* orthorhombic Hf3NbCN2 (Imm2), (100) face, 11.1-Å-thick slab: v2-sregTM electronic density of states near the Fermi level (within about 0.2 eV) 0.497 states/eV per atom
* lead ruthenium bismuth oxide (Pb2RuBiO6), thin (001)-oriented layer, thickness ≈ 8 Å, indices referred to the ordered cell: DFT (LDA) (remark: not the ground state) electronic density of states near the Fermi level (within about 0.2 eV) 0.400 states/eV per atom, spin polarisation near the Fermi level 19.92 %, maximum local spin moment 1.460 μ_B
* intermetallic Ta3Mo, thin (001)-oriented layer, thickness ≈ 11 Å, indexed as {332} in the underlying cubic cell: rMS-RPBEl electronic density of states near the Fermi level (within about 0.2 eV) 0.890 states/eV per atom
* tetragonal intermetallic Ag5Al2 (I4/mmm): SOGGA electronic density of states near the Fermi level (within about 0.2 eV) 0.261 states/eV per atom
* orthorhombic intermetallic PtAuAg2 (Pmm2), (110) face, 6.9-Å-thick slab: DFT-PBEsol electronic density of states near the Fermi level (within about 0.2 eV) 0.355 states/eV per atom
* 1T-TaS2 (P-3m1), sheet, 1 layer: rev-vdW-DF2 electronic density of states near the Fermi level (within about 0.2 eV) 0.530 states/eV per atom
* monoclinic intermetallic PtCu2Al (C2/m), (010) face, 4.2-Å-thick slab: DFT (r2SCAN) electronic density of states near the Fermi level (within about 0.2 eV) 0.651 states/eV per atom
* monoclinic titanium vanadium carbide (Ti2V2C3) (C2/m), (010) face, 7.5-Å-thick slab: DFT (r2SCAN) electronic density of states near the Fermi level (within about 0.2 eV) 0.463 states/eV per atom
* tetragonal intermetallic PtNi5 (P4/mmm), (110) face, 3.6-Å-thick slab: DFT-PBEsol electronic density of states near the Fermi level (within about 0.2 eV) 1.708 states/eV per atom, spin polarisation near the Fermi level -72.68 %, maximum local spin moment 0.778 μ_B
* tetragonal intermetallic Ca5AuZn4 (P4/mmm): hybrid DFT (HSE06) electronic density of states near the Fermi level (within about 0.2 eV) 0.570 states/eV per atom
* Ta7Cr6 (R-3m), (10-11) surface, 4.2 Å film: N12 electronic density of states near the Fermi level (within about 0.2 eV) 1.375 states/eV per atom
* trigonal intermetallic Ru2Co3Ni (P3m1), (11-20) face, 3.9-Å-thick slab: HSEsol (remark: doubtful: the cells may be in different spin or electronic states, so their differences needn't come from the stated change) electronic density of states near the Fermi level (within about 0.2 eV) 0.292 states/eV per atom, spin polarisation near the Fermi level 8.66 %
* orthorhombic niobium iridium palladium silicide (Nb2IrPdSi2) (Pmc2_1), (010) face, 7.3-Å-thick slab: DFT (LDA) electronic density of states near the Fermi level (within about 0.2 eV) 0.804 states/eV per atom
* trigonal intermetallic PdAuNiSn2 (P3m1): hybrid DFT (HSE06) electronic density of states near the Fermi level (within about 0.2 eV) 0.278 states/eV per atom
* Ti4InSnC2 (P-6m2): SG4 electronic density of states near the Fermi level (within about 0.2 eV) 0.385 states/eV per atom
* tetragonal intermetallic Nb5Ga3 (I4/mcm), (101) face, 4.5-Å-thick slab: BEEF-vdW electronic density of states near the Fermi level (within about 0.2 eV) 0.836 states/eV per atom
* intermetallic Mn3Fe, thin (0001)-oriented layer, ~12 Å slab cut parallel to {0001} of the hexagonal parent structure, with Co occupying the outermost Fe sites: HISS electronic density of states near the Fermi level (within about 0.2 eV) 0.671 states/eV per atom
* tetragonal intermetallic V8Cr (I4/mmm), (100) face, 4.4-Å-thick slab: DFT-PBEsol electronic density of states near the Fermi level (within about 0.2 eV) 0.969 states/eV per atom
* Y2Al3Si2 (C2/m), (001) surface, 12.9 Å film: DFT (LDA) electronic density of states near the Fermi level (within about 0.2 eV) 0.429 states/eV per atom
* monoclinic intermetallic Fe3Pt4Ni2 (C2/m): DFT (r2SCAN) electronic density of states near the Fermi level (within about 0.2 eV) 0.600 states/eV per atom, spin polarisation near the Fermi level -56.96 %, maximum local spin moment 3.383 μ_B
* MnRh2Al (Fm-3m), (110) surface, 6.3 Å film: DFT (r2SCAN) electronic density of states near the Fermi level (within about 0.2 eV) 0.587 states/eV per atom, maximum local spin moment 4.203 μ_B
* BaPdCuGa2 (P4/nmm), (110) surface, 8.7 Å film: DFT (r2SCAN) electronic density of states near the Fermi level (within about 0.2 eV) 0.551 states/eV per atom
* Nb2VMo (F-43m), (110) surface, 4.5 Å film: HSEsol electronic density of states near the Fermi level (within about 0.2 eV) 1.083 states/eV per atom
* hexagonal tantalum ditelluride (P-6m2), free-standing 2D crystal, 4 ML: r2SCAN+D3(BJ) electronic density of states near the Fermi level (within about 0.2 eV) 0.846 states/eV per atom